formula & symmetry & case & theory & remark & result \\
\hline
antiperovskite Ti$_3$InN & - & indium-site iron (Fe$_{In}$), 1/8 substitution & r2SCAN+rVV10 & doubtful: the moment doesn't fit the electron count, so bands are partly filled on this k-mesh & computed energy separation between the highest filled and lowest empty states 0.000 eV \\
V$_7$Si & I4/mmm & (1 0 0)-oriented surface, 10.5-Å-thick slab & LDA & - & density of states within about 0.2 eV of the Fermi energy 1.355 states/eV per atom \\
Sc3As2S & P-3m1 & - & PET-MAD-S 1.6 (machine-learned potential) & - & elastic tensor component C$_{44}$ 69.44 GPa; ν (Hill average) 0.220; v$_L$ (polycrystal) 6.041 km/s; transverse elastic wave velocity in the polycrystal 3.618 km/s; elastic Debye temperature θ$_D$ 442.1 K \\
6R-tantalum diselenide & - & tantalum-site lead (Pb$_{Ta}$) (site 2 of 2), 1/8 substitution & r2SCAN+rVV10 & - & energy of substitution 3.79 eV \\
In6GaBi & P4/mmm & Si substituting for In (next to 4 Ga and 8 In), 1 in 24 & HSE06 & doubtful: this method may have relaxed the cell to another structure than the given one & density of states within about 0.4 eV of the Fermi energy 0.368 states/eV per atom \\
Ge$_4$SSe$_3$ & Pc & neutral antisite selenium on the sulfur sublattice (Se$_{S}$), 32-atom cell, μ$_i$ = μ$_i$(pure element) & optB86b-vdW & doubtful: it includes the strain energy of another functional's geometry & formation energy 0.31 eV \\
ScAl2 & P63/mmc & (10-10) surface, 13.8 Å film & PET-MAD-S 1.6 (machine-learned potential) & - & γ$_{surf}$ 1.41 J m⁻² \\
Sn$_2$Ge$_3$SiN$_8$ & R3m & neutral vacant tin site (Va$_{Sn}$) (6-fold site), periodic cell with 28 atoms & PBEsol & - & total spin magnetic moment of the cell 4 μB; highest spin moment of any atom 0.484 μB \\
Nb$_2$Mn$_3$Ge & R-3m & - & r2SCAN & - & density of states within about 0.4 eV of the Fermi energy 0.796 states/eV per atom; spin polarisation in the vicinity of the Fermi level 3.56 %; highest spin moment of any atom 2.178 μB \\
MgSn$_2$O$_3$ & Pmmn & - & PBEsol+D3(BJ) & - & computed E$_g$ (direct) 1.472 eV \\
W$_2$RhAl$_5$ & P4/mmm & neutral vacant aluminum site (Va$_{Al}$) (next to 6 Al, 2 Rh and 4 W), periodic cell with 32 atoms & HSE06 & - & density of states within about 0.4 eV of the Fermi energy 0.439 states/eV per atom \\
YPdAs & P31m & Ge substituting for As (next to 3 Pd and 6 Y), 1 in 9 & MS-B86bl & doubtful: it includes the strain energy of another functional's geometry & energy of substitution 0.72 eV \\
Mg2Cd3Se2Te3 & Imm2 & - & PBEsol & - & formation energy from the elements -0.64 eV per atom \\
CsK4CuO2Se & P4/mmm & F substituting for O, 1 in 8 & LDA & doubtful: it includes the strain energy of another functional's geometry & energy of substitution -0.31 eV \\
Hf$_2$Mn$_3$Ga & P6$_3$/mmc & (10-10)-oriented surface, 8.5-Å-thick slab & HSEsol & doubtful: it includes the strain energy of another functional's geometry & γ$_{surf}$ -0.71 J m⁻² \\
Ga5Al3Sb8 & Amm2 & Pb substituting for Al (site 2 of 2), 1 in 6 & AM05 & - & computed energy separation between the highest filled and lowest empty states 0.000 eV \\
Ir$_2$Ni$_{10}$CuAu$_3$ & Pmmm & - & SevenNet-l3i5 (machine-learned potential) & - & V/N 12.8 Å³ per atom \\
CuSn$_2$GaO$_4$ & C2/m & (1 0 0)-oriented surface, 16.9-Å-thick slab & mBEEF & - & electron affinity (EA) 3.38 eV \\
cubic double perovskite strontium aluminum tantalate & - & oxygen-site sulfur (S$_{O}$), 1/24 substitution & r2SCAN & - & computed largest spacing between adjacent energy levels near the Fermi level 3.599 eV; computed energy separation between the highest filled and lowest empty states 3.599 eV \\
AuCoO$_2$ & R-3m & neutral vacant cobalt site (Va$_{Co}$), 28-atom cell, μ$_i$ = μ$_i$(pure element) & r2SCAN & - & formation energy 4.31 eV \\
Sc3Sn3Si2 & P-62m & - & r2SCAN & - & ρ$_{calc}$ 5.377 g/cc; mean nearest-neighbour distance 2.778 Å; cell length a 7.093 Å; lattice constant c 3.878 Å; average distance d$_{avg}$ from Si to the 2 nearest atoms 2.699 Å; average distance d$_{avg}$ from Sn to the 2 nearest atoms 2.699 Å \\
Zr6TiC7 & C2/m & - & r2SCAN+SOC & - & density of states within about 0.4 eV of the Fermi energy 0.143 states/eV per atom \\
InAlO$_2$ & R-3m & neutral vacant aluminum site (Va$_{Al}$), periodic cell with 28 atoms & HSE06 & - & computed energy separation between the highest filled and lowest empty states 0.000 eV \\
Ag2Te2O7 & Imma & V substituting for Te (site 2 of 2), 1 in 8 & r2SCAN+SOC & - & density of states within about 0.4 eV of the Fermi energy 0.340 states/eV per atom \\